DFT results

Crystal	Case	Functional	Lowest Hirshfeld spin population on one ethylmethylamido ligand	Highest Hirshfeld spin population on one ethylmethylamido ligand
gaseous WO2(NEtMe)2⁺	doublet, cation of: bis(ethylmethylamido)dioxotungsten	ωB97X-D3(BJ)	0.18	0.87